DFT results

Task: estimate the r2SCAN+rVV10 result for Se substituting for Ni in wolframite-type NiMoO4 (space group P2/c) (1 in 4) (remark: not the ground state).
Answer: net spin magnetic moment per cell 4 μB and largest atomic spin magnetic moment 1.662 μB

Q: What does DFT (LDA) give for CuAg4 (space group P4/mmm) (remark: doubtful: it includes the strain energy of another functional's geometry)?
A: The heat of formation is 0.1 eV atom⁻¹.